Simulation summary

[r2SCAN] InGaZnO₄ in the amorphous state, O atom (bonded to 1 In, 1 Ga and 2 Zn; 3.06 Å from the defect) at an O vacancy holding two H (charge +2; as one H on metal and a hydroxyl; the missing O was bonded to 1 In, 1 Ga and 1 Zn; nearest metals Ga at 1.8 Å, In at 2.4 Å, Zn at 2.5 Å, Zn at 3.0 Å and Ga at 3.6 Å) (remark: such values missed their lab check; a learned potential made the glass): C_Q (e²qQ/h) of ¹⁷O = -3.55 MHz, EFG tensor asymmetry = 0.43